Calculated properties

Compound  System  Theory  Remark  Result
freestanding ZrO2 membrane with (111) faces and 6 cation layers, derived from the polar oIII polymorph (Pca2_1)  polar axis c, with 1 × (OH⁻ added on the positive face and H⁺ added on the negative face), doped with 1 Al for Zr and 1 interstitial H per 46 Å² cell, dopants in the outermost cation layer at the polarization's negative face  r²SCAN+rVV10  not checked against measurements; includes a lasting rearrangement of the host  dopant solution energy (sources: corundum and H2O, sink: monoclinic ZrO2) -0.176 eV per Al
6-cation-layer rutile (P42/mnm) TiO2(110) slab in vacuum  2×1 surface cell, unpassivated surfaces, 2 Al_Ti and 1 V_O per 38 Å² supercell, dopants in the first (outermost) cation layer  one-shot HSE06 on r²SCAN+rVV10 orbitals and geometries  not checked against measurements  solution energy (taking up corundum and giving off rutile TiO2) 0.829 eV per Al
free-standing HfO2 slab (parent phase: monoclinic P21/c, orientation: (111), cation layers: 6)  2 substitutional Al (surface-layer Hf site) and 1 V_O per 49 Å² supercell, clean slab  PBEsol on r²SCAN+rVV10 geometries  not checked against measurements  dissolution energy of α-Al₂O₃ in the host, with monoclinic HfO2 expelled 0.648 eV per Al; doping-induced change in the vacuum level difference (dopant-side surface minus opposite surface) 0.23 eV